Relaxed structures from a DFT study of AlH(CH3)2 adsorbed on Al/Ru-terminated RuAl(110)

They can include metastable forms and reference structures, such as a clean host or a free molecule. Learned potentials proposed many of the starting structures, and made any amorphous part.

A slab (Al33C2H7Ru32), relaxed in rev-vdW-DF2 with the first 32 atoms held:
74
Lattice="10.3674 0 0 -3.4558 9.7744 0 0 0 25" pbc="T T F"
Ru 0.864 1.222 6
Al 3.456 1.222 6
Ru 6.048 1.222 6
Al 8.639 1.222 6
Al 0 3.665 6
Ru 2.592 3.665 6
Al 5.184 3.665 6
Ru 7.776 3.665 6
Ru -0.864 6.109 6
Al 1.728 6.109 6
Ru 4.32 6.109 6
Al 6.912 6.109 6
Al -1.728 8.553 6
Ru 0.864 8.553 6
Al 3.456 8.553 6
Ru 6.048 8.553 6
Al 0 0 8.116
Ru 2.592 0 8.116
Al 5.184 0 8.116
Ru 7.776 0 8.116
Ru -0.864 2.444 8.116
Al 1.728 2.444 8.116
Ru 4.32 2.444 8.116
Al 6.912 2.444 8.116
Al -1.728 4.887 8.116
Ru 0.864 4.887 8.116
Al 3.456 4.887 8.116
Ru 6.048 4.887 8.116
Ru -2.592 7.331 8.116
Al 0 7.331 8.116
Ru 2.592 7.331 8.116
Al 5.184 7.331 8.116
Ru 0.848 1.229 10.213
Al 3.444 1.219 10.212
Ru 6.048 1.224 10.201
Al 8.625 1.202 10.224
Al 0.003 3.67 10.207
Ru 2.593 3.672 10.226
Al 5.193 3.669 10.198
Ru 7.787 3.653 10.213
Ru -0.858 6.112 10.226
Al 1.731 6.114 10.242
Ru 4.305 6.115 10.212
Al 6.912 6.097 10.211
Ru 0.874 8.541 10.212
Al -1.728 8.563 10.198
Al 3.46 8.559 10.244
Ru 6.049 8.554 10.201
Al 5.115 0.048 12.286
Al 10.318 0 12.349
Al 6.928 2.396 12.349
Ru 9.495 2.432 12.275
Ru 4.332 2.473 12.279
Ru 6.049 4.845 12.298
Al 3.447 4.927 12.321
Al 0.041 7.336 12.322
Al 5.252 7.282 12.286
Ru -2.568 7.352 12.279
Ru -0.905 9.762 12.298
Al 1.739 2.435 12.352
Ru 0.831 4.84 12.42
Al 8.627 4.894 12.352
Ru 4.28 9.718 12.401
Ru 2.654 7.419 12.514
H 0.56 4.461 14.02
Al 1.69 6.05 14.346
C 3.437 8.527 14.264
H 4.12 9.49 14.253
H 4.055 7.863 14.886
H 2.605 8.891 14.883
C 1.773 6.145 16.299
H 2.81 6.034 16.655
H 1.406 7.115 16.669
H 1.169 5.353 16.765

A slab (Al33C2H7Ru32), relaxed in rev-vdW-DF2 with the first 32 atoms held:
74
Lattice="10.3674 0 0 -3.4558 9.7744 0 0 0 25" pbc="T T F"
Ru 0.864 1.222 6
Al 3.456 1.222 6
Ru 6.048 1.222 6
Al 8.639 1.222 6
Al 0 3.665 6
Ru 2.592 3.665 6
Al 5.184 3.665 6
Ru 7.776 3.665 6
Ru -0.864 6.109 6
Al 1.728 6.109 6
Ru 4.32 6.109 6
Al 6.912 6.109 6
Al -1.728 8.553 6
Ru 0.864 8.553 6
Al 3.456 8.553 6
Ru 6.048 8.553 6
Al 0 0 8.116
Ru 2.592 0 8.116
Al 5.184 0 8.116
Ru 7.776 0 8.116
Ru -0.864 2.444 8.116
Al 1.728 2.444 8.116
Ru 4.32 2.444 8.116
Al 6.912 2.444 8.116
Al -1.728 4.887 8.116
Ru 0.864 4.887 8.116
Al 3.456 4.887 8.116
Ru 6.048 4.887 8.116
Ru -2.592 7.331 8.116
Al 0 7.331 8.116
Ru 2.592 7.331 8.116
Al 5.184 7.331 8.116
Ru 0.854 1.234 10.212
Al 3.456 1.211 10.198
Ru 6.047 1.22 10.201
Al 8.635 1.215 10.244
Al -0.003 3.66 10.242
Ru 2.587 3.662 10.226
Al 5.184 3.677 10.212
Ru 7.791 3.659 10.212
Ru -0.865 6.102 10.226
Al 1.725 6.104 10.207
Ru 4.308 6.121 10.213
Al 6.902 6.105 10.198
Ru 0.88 8.545 10.213
Al -1.716 8.556 10.212
Al 3.47 8.572 10.225
Ru 6.048 8.55 10.201
Ru 2.634 0.012 12.298
Al 1.688 2.438 12.321
Ru 4.296 2.421 12.279
Al 6.844 2.492 12.286
Al 8.649 4.846 12.321
Ru 6.047 4.93 12.298
Ru 2.6 7.341 12.274
Ru 7.764 7.3 12.279
Al 5.167 7.379 12.349
Al -3.386 9.726 12.286
Al 1.779 9.773 12.349
Ru 7.816 0.057 12.401
Ru 0.898 4.933 12.421
Al 3.469 4.878 12.353
Al -0.011 7.339 12.352
Ru 9.441 2.354 12.514
H 1.165 5.311 14.023
H 7.982 0.28 14.252
C 8.661 1.246 14.264
Al 0.041 3.721 14.346
H 9.493 0.885 14.887
H 8.04 1.908 14.885
C -0.029 3.61 16.299
H 0.431 2.676 16.659
H -1.068 3.621 16.663
H 0.504 4.451 16.767

A slab (Al33C2H7Ru32), relaxed in rev-vdW-DF2 with the first 32 atoms held:
74
Lattice="10.3674 0 0 -3.4558 9.7744 0 0 0 25" pbc="T T F"
Ru 0.864 1.222 6
Al 3.456 1.222 6
Ru 6.048 1.222 6
Al 8.639 1.222 6
Al 0 3.665 6
Ru 2.592 3.665 6
Al 5.184 3.665 6
Ru 7.776 3.665 6
Ru -0.864 6.109 6
Al 1.728 6.109 6
Ru 4.32 6.109 6
Al 6.912 6.109 6
Al -1.728 8.553 6
Ru 0.864 8.553 6
Al 3.456 8.553 6
Ru 6.048 8.553 6
Al 0 0 8.116
Ru 2.592 0 8.116
Al 5.184 0 8.116
Ru 7.776 0 8.116
Ru -0.864 2.444 8.116
Al 1.728 2.444 8.116
Ru 4.32 2.444 8.116
Al 6.912 2.444 8.116
Al -1.728 4.887 8.116
Ru 0.864 4.887 8.116
Al 3.456 4.887 8.116
Ru 6.048 4.887 8.116
Ru -2.592 7.331 8.116
Al 0 7.331 8.116
Ru 2.592 7.331 8.116
Al 5.184 7.331 8.116
Ru 0.865 1.225 10.209
Al 3.45 1.224 10.203
Ru 6.042 1.218 10.219
Al 8.651 1.236 10.213
Al -0.002 3.664 10.225
Ru 2.582 3.667 10.198
Al 5.184 3.668 10.214
Ru 7.778 3.667 10.21
Ru -0.86 6.101 10.2
Al 1.727 6.108 10.242
Ru 4.315 6.12 10.21
Al 6.916 6.103 10.203
Al 3.451 8.548 10.233
Ru 6.046 8.546 10.218
Al -1.727 8.554 10.214
Ru 0.876 8.553 10.21
Ru 2.595 0.036 12.296
Ru 4.303 2.414 12.29
Al 1.706 2.48 12.344
Al 6.879 2.465 12.325
Al 3.517 4.841 12.282
Al -1.687 4.88 12.348
Ru 6.08 4.902 12.297
Al 5.149 7.324 12.325
Ru 7.754 7.308 12.29
Al -0.063 7.372 12.284
Al 1.734 9.739 12.325
Al -3.428 9.757 12.327
Ru 7.794 0.023 12.379
Ru 9.494 2.43 12.359
Ru 0.889 4.921 12.377
Ru 2.531 7.243 12.512
H 8.465 1.301 13.398
H 1.05 5.166 14.229
C 1.732 6.131 14.249
Al 3.504 8.616 14.329
H 2.56 5.764 14.873
H 1.107 6.79 14.87
C 3.504 8.624 16.288
H 3.88 7.668 16.687
H 2.485 8.771 16.68
H 4.139 9.431 16.682

A slab (Al33C2H7Ru32), relaxed in rev-vdW-DF2 with the first 32 atoms held:
74
Lattice="10.3674 0 0 -3.4558 9.7744 0 0 0 25" pbc="T T F"
Ru 0.864 1.222 6
Al 3.456 1.222 6
Ru 6.048 1.222 6
Al 8.639 1.222 6
Al 0 3.665 6
Ru 2.592 3.665 6
Al 5.184 3.665 6
Ru 7.776 3.665 6
Ru -0.864 6.109 6
Al 1.728 6.109 6
Ru 4.32 6.109 6
Al 6.912 6.109 6
Al -1.728 8.553 6
Ru 0.864 8.553 6
Al 3.456 8.553 6
Ru 6.048 8.553 6
Al 0 0 8.116
Ru 2.592 0 8.116
Al 5.184 0 8.116
Ru 7.776 0 8.116
Ru -0.864 2.444 8.116
Al 1.728 2.444 8.116
Ru 4.32 2.444 8.116
Al 6.912 2.444 8.116
Al -1.728 4.887 8.116
Ru 0.864 4.887 8.116
Al 3.456 4.887 8.116
Ru 6.048 4.887 8.116
Ru -2.592 7.331 8.116
Al 0 7.331 8.116
Ru 2.592 7.331 8.116
Al 5.184 7.331 8.116
Ru 0.86 1.227 10.214
Al 3.453 1.218 10.2
Ru 6.05 1.219 10.219
Al 8.642 1.226 10.21
Al 0.005 3.672 10.219
Ru 2.598 3.664 10.209
Al 5.192 3.666 10.216
Ru 7.782 3.663 10.214
Ru -0.867 6.114 10.21
Al 1.722 6.101 10.191
Ru 4.318 6.106 10.214
Al 6.909 6.105 10.2
Al -1.73 8.56 10.216
Ru 0.862 8.55 10.214
Al 3.455 8.551 10.236
Ru 6.044 8.554 10.219
Ru 2.605 0.027 12.301
Ru 4.305 2.418 12.287
Ru -0.859 2.451 12.298
Al 1.709 2.467 12.341
Al -1.699 4.877 12.341
Ru 0.893 4.929 12.305
Al 3.49 4.859 12.344
Ru 6.07 4.908 12.3
Ru 2.555 7.277 12.321
Ru 7.758 7.308 12.287
Al -0.037 7.353 12.345
Al 5.149 7.353 12.326
Al 1.762 9.748 12.327
Ru 7.812 0.051 12.405
Al 6.894 2.454 12.356
Al -3.439 9.761 12.355
H 8.019 0.344 14.046
Al 3.49 8.587 14.51
H 4.812 0.289 15.079
H 5.606 7.077 15.056
C 4.67 7.371 15.561
C 1.956 9.281 15.576
H 4.136 6.446 15.833
H 1.27 8.464 15.853
H 4.947 7.882 16.501
H 2.353 9.713 16.513

A slab (Al33C2H7Ru32), relaxed in rev-vdW-DF2 with the first 32 atoms held:
74
Lattice="10.3674 0 0 -3.4558 9.7744 0 0 0 25" pbc="T T F"
Ru 0.864 1.222 6
Al 3.456 1.222 6
Ru 6.048 1.222 6
Al 8.639 1.222 6
Al 0 3.665 6
Ru 2.592 3.665 6
Al 5.184 3.665 6
Ru 7.776 3.665 6
Ru -0.864 6.109 6
Al 1.728 6.109 6
Ru 4.32 6.109 6
Al 6.912 6.109 6
Al -1.728 8.553 6
Ru 0.864 8.553 6
Al 3.456 8.553 6
Ru 6.048 8.553 6
Al 0 0 8.116
Ru 2.592 0 8.116
Al 5.184 0 8.116
Ru 7.776 0 8.116
Ru -0.864 2.444 8.116
Al 1.728 2.444 8.116
Ru 4.32 2.444 8.116
Al 6.912 2.444 8.116
Al -1.728 4.887 8.116
Ru 0.864 4.887 8.116
Al 3.456 4.887 8.116
Ru 6.048 4.887 8.116
Ru -2.592 7.331 8.116
Al 0 7.331 8.116
Ru 2.592 7.331 8.116
Al 5.184 7.331 8.116
Ru 0.864 1.219 10.214
Al 3.457 1.219 10.236
Ru 6.046 1.223 10.219
Al 8.639 1.228 10.216
Al -0.002 3.661 10.199
Ru 2.596 3.661 10.219
Al 5.188 3.668 10.21
Ru 7.773 3.67 10.214
Ru -0.856 6.106 10.21
Al 1.738 6.108 10.217
Ru 4.328 6.106 10.214
Al 6.918 6.114 10.219
Al -1.732 8.543 10.191
Ru 0.863 8.549 10.213
Al 3.455 8.547 10.2
Ru 6.046 8.556 10.209
Al 5.154 0.019 12.324
Al 10.335 0.02 12.343
Al 1.766 2.414 12.329
Ru -0.847 2.468 12.301
Ru 0.852 4.858 12.287
Ru 6.055 4.892 12.298
Al 8.623 4.908 12.34
Al 0.038 7.3 12.346
Ru 2.618 7.348 12.301
Al 5.215 7.319 12.342
Ru -2.559 7.37 12.305
Ru -0.894 9.716 12.321
Ru 4.306 9.75 12.287
Al 6.931 2.429 12.355
Ru 4.358 2.493 12.405
Al 3.44 4.895 12.356
H 4.547 2.798 14.047
Al 3.52 1.234 14.509
H 1.351 2.653 15.087
H 2.221 9.555 15.053
C 4.744 0.07 15.567
C 1.951 1.861 15.568
H 1.271 1.024 15.797
H 0.775 8.918 15.874
H 5.03 0.611 16.487
H 2.32 2.26 16.53

A slab (Al33C2H7Ru32), relaxed in rev-vdW-DF2 with the first 32 atoms held:
74
Lattice="10.3674 0 0 -3.4558 9.7744 0 0 0 25" pbc="T T F"
Ru 0.864 1.222 6
Al 3.456 1.222 6
Ru 6.048 1.222 6
Al 8.639 1.222 6
Al 0 3.665 6
Ru 2.592 3.665 6
Al 5.184 3.665 6
Ru 7.776 3.665 6
Ru -0.864 6.109 6
Al 1.728 6.109 6
Ru 4.32 6.109 6
Al 6.912 6.109 6
Al -1.728 8.553 6
Ru 0.864 8.553 6
Al 3.456 8.553 6
Ru 6.048 8.553 6
Al 0 0 8.116
Ru 2.592 0 8.116
Al 5.184 0 8.116
Ru 7.776 0 8.116
Ru -0.864 2.444 8.116
Al 1.728 2.444 8.116
Ru 4.32 2.444 8.116
Al 6.912 2.444 8.116
Al -1.728 4.887 8.116
Ru 0.864 4.887 8.116
Al 3.456 4.887 8.116
Ru 6.048 4.887 8.116
Ru -2.592 7.331 8.116
Al 0 7.331 8.116
Ru 2.592 7.331 8.116
Al 5.184 7.331 8.116
Ru 0.853 1.24 10.213
Al 3.451 1.214 10.213
Ru 6.052 1.225 10.212
Al 0.008 3.679 10.212
Ru 2.595 3.663 10.207
Al 5.185 3.674 10.198
Ru 7.784 3.656 10.213
Ru -0.87 6.112 10.214
Al 1.717 6.095 10.213
Ru 4.304 6.12 10.213
Al 6.906 6.1 10.213
Ru 0.877 8.539 10.206
Ru 6.041 8.543 10.209
Al -1.722 8.56 10.203
Al 3.478 8.578 10.227
Al 8.629 1.196 10.28
Al 5.167 0.023 12.299
Al 1.745 2.432 12.347
Al 6.939 2.429 12.31
Ru 4.329 2.471 12.282
Ru 0.86 4.892 12.313
Al 3.428 4.901 12.337
Ru 6.02 4.871 12.295
Ru -2.57 7.327 12.289
Al 0.015 7.323 12.347
Ru 2.595 7.342 12.271
Al 5.204 7.322 12.343
Ru -0.855 9.754 12.3
Al 6.911 9.762 12.252
Ru -0.826 2.502 12.414
Al 8.61 4.886 12.354
Ru 4.305 9.728 12.533
H -0.867 2.966 14.026
Al 9.035 1.094 14.384
H 6.051 0.021 14.694
C 7.142 0.086 14.775
H 4.028 8.983 15.344
H 7.236 0.961 15.469
H 0.668 1.035 15.975
C 9.958 0.846 16.097
H 6.376 9.604 16.502
H 9.588 1.552 16.859
